Ag2 Hf1 S2 Te1 (No. 12) by PBEsol (remark: doubtful) → electron effective mass 0.24 m_e